Computed values

Q: What does AM05 give for the (11$\bar{2}$0) face of rhombohedral Si$_4$C (space group R$\bar{3}$m, rhombohedral) (7.0 Å thin film) (remark: doubtful)?
A: The density of states within about 0.2 eV of the Fermi energy is 0.355 states/eV per atom.

Task: estimate the DFT-PBEsol result for a (100) film of Ir2CoZn (about 9 Å thick) (remark: doubtful).
Answer: density of states within about 0.2 eV of the Fermi energy 1.121 states/eV per atom, spin polarization around the Fermi energy -24.56 % and largest atomic spin magnetic moment 1.461 μ_B

Q: What does hybrid DFT (HSE06) give for the (010) face of monoclinic Au$_3$In$_2$Sn (space group P2$_1$/m, monoclinic) (3.8 Å thin film) (remark: doubtful)?
A: The density of states within about 0.2 eV of the Fermi energy is 0.417 states/eV per atom.

Task: estimate the hybrid DFT (HSE06) result for the (10$\bar{1}$0) face of rhombohedral Sc$_4$Ru$_3$Ga (space group R$\bar{3}$m, rhombohedral) (6.5 Å thin film).
Answer: density of states within about 0.2 eV of the Fermi energy 0.458 states/eV per atom

Task: estimate the DFT-PBEsol result for the (110) face of cubic Y$_2$RuNi (space group Fm$\bar{3}$m, cubic) (7.1 Å thin film) (remark: doubtful).
Answer: density of states within about 0.2 eV of the Fermi energy 0.680 states/eV per atom

Task: estimate the hybrid DFT (HSE06) result for tetragonal Ti$_4$Ru$_5$Ge (space group P4/mmm, tetragonal) (remark: doubtful).
Answer: density of states within about 0.2 eV of the Fermi energy 0.129 states/eV per atom

Q: What does r²SCAN+SOC give for monoclinic ThBrCl (space group P2$_1$/m, monoclinic) (remark: doubtful)?
A: The density of states within about 0.2 eV of the Fermi energy is 0.407 states/eV per atom.

Q: What does SCAN+rVV10 give for Sc5AuCu4 (space group P4/mmm)?
A: The density of states within about 0.2 eV of the Fermi energy is 0.645 states/eV per atom.

Q: What does MS1 give for the (100) surface of InAl8 (space group I4/mmm) (13.2 Å film)?
A: The density of states within about 0.2 eV of the Fermi energy is 0.389 states/eV per atom.

Q: What does DFT-PBEsol give for a (0001)-oriented film of NiCu$_2$Al$_2$ (thickness t ≈ 10 Å (ordered-cell indices))?
A: The density of states within about 0.2 eV of the Fermi energy is 0.623 states/eV per atom.

Task: estimate the DFT-PBEsol result for the (010) face of orthorhombic MgRhSi$_2$ (space group Cmcm, orthorhombic) (17.9 Å thin film).
Answer: density of states within about 0.2 eV of the Fermi energy 0.247 states/eV per atom

Task: estimate the DFT-PBEsol result for the (10$\bar{1}$0) face of hexagonal Y$_2$Ir$_3$Ga (space group P6$_3$/mmc, hexagonal) (9.5 Å thin film).
Answer: density of states within about 0.2 eV of the Fermi energy 0.690 states/eV per atom

Task: estimate the hybrid DFT (HSE06) result for the (100) face of orthorhombic Ca$_3$Ag$_2$Zn (space group Cmmm, orthorhombic) (7.7 Å thin film).
Answer: density of states within about 0.2 eV of the Fermi energy 0.757 states/eV per atom

Task: estimate the DFT-PBEsol result for the (11-20) surface of NiAgCu2Al6 (space group P3m1) (8.3 Å film).
Answer: density of states within about 0.2 eV of the Fermi energy 0.263 states/eV per atom

Q: What does hybrid DFT (HSE06) give for the (111) face of cubic Sc$_2$Ir$_6$B (space group Fm$\bar{3}$m, cubic) (18.4 Å thin film)?
A: The density of states within about 0.2 eV of the Fermi energy is 0.494 states/eV per atom.

Task: estimate the DFT (r2SCAN) result for a (001) film of Sr2PdIn2 (about 11 Å thick (on the ordered crystal's own axes), with Ga for the outermost In).
Answer: density of states within about 0.2 eV of the Fermi energy 0.660 states/eV per atom